1. Al4Se3S (P3m1), Cd_Al center (site 2 of 4), (0001)-oriented, in-plane biaxial strain of +3%, 1 of 16 sites doped: DFT (LDA) (remark: doubtful) total spin moment m_s of the cell 0.430 μB, largest on-site spin moment 0.097 μB
2. ZnMg2Si2 (P2/c), (001) surface, slab thickness = 13.3 Å: DFT (r2SCAN) density of states within about 0.2 eV of the Fermi energy 0.114 states/eV per atom
3. TiNbSiGe (Cm), (010) surface, 5.4 Å film: DFT (PBE) surface energy σ 1.37 J/m²
4. ZnPbS2 (P6_3mc), v_Pb^× center, 32-atom host supercell, chemical potentials taken from the elemental phases: SevenNet-0 (machine-learned potential) (remark: doubtful: it includes the strain energy of another functional's geometry) formation energy E_f 1.71 eV
5. SnZrSe4 (P2/m), Bi_Sn center, site fraction 1/4: PBE+D3(BJ) unit-cell parameter a 5.940 Å, cell length b 3.797 Å, lattice constant c 6.782 Å, average of the 6 shortest interatomic distances from the doping site 2.892 Å, volume change per atom 1.331 %
6. Fe2KS3 (Cmcm), (110) surface, slab thickness = 6.7 Å: DFT (r2SCAN) (remark: doubtful) work function Φ 3.91 eV
7. TiNiSi2 (Pmn21): DFT (PBE) unit-cell parameter a 3.807 Å, cell length b 5.524 Å, lattice constant c 4.987 Å, mass density 5.154 g/cm³, mean nearest-neighbour distance 2.422 Å, shortest nearest-neighbor distance 2.367 Å
8. ZnCuNi2 (Fm-3m), Ni_Cu^× center, 32-atom host supercell, chemical potentials taken from the elemental phases: DFT (PBEsol) formation energy E_f 0.17 eV
9. orthorhombic nickel germanide, (100) surface, slab thickness = 10.8 Å: MACE-MPA-0 (machine-learned potential) surface energy σ 1.56 J/m²
10. Ga3InSb3As (Amm2), v_Ga^× center (next to 2 As and 2 Sb), 32-atom host supercell, chemical potentials taken from the elemental phases: MACE-MPA-0 (machine-learned potential) formation energy E_f 1.33 eV
11. Al2Cu3Ni3 (P-4m2): DFT (PBEsol) unit-cell parameter a 3.645 Å, lattice constant c 6.849 Å
12. face-centered cubic titanium: DFT (PBEsol) unit-cell parameter a 4.056 Å, mass density 4.763 g/cm³, mean nearest-neighbour distance 2.868 Å, shortest nearest-neighbor distance 2.868 Å [lab value: Ti (P63/mmc): density = 4.55 g/cm³ (given as specific gravity); Ti (fcc, Fm-3m): a = 4.116 Å (film, nanostructure, nanocrystalline, ECR plasma sputtered on NaCl, X-ray and electron diffraction)]
13. MoPt2-type Pt2W, Nb_W center, site fraction 1/9: PET-OMAD-S (machine-learned potential) substitutional energy -1.15 eV
14. Hf2Se3S (Cm): PBE+rVV10L reciprocal of the direction-averaged inverse hole effective mass 0.312 m0
15. HfS2 (P63/mmc), sheet, 4 layers: MS2 ionization potential 6.51 eV
16. Pt3TeSSe4 (Cm), (010) surface, slab thickness = 5.7 Å: DFT (r2SCAN) density of states within about 0.2 eV of the Fermi energy 0.434 states/eV per atom